Calculated properties

According to r2SCAN meta-GGA, TlBa2TaO6 (Fm-3m) has a calculated band gap of 2.94 eV.

According to r2SCAN meta-GGA, the potassium nickel oxide K₅Ni₂O₆ (C2, #5) has a formation energy of -1.25 eV/atom.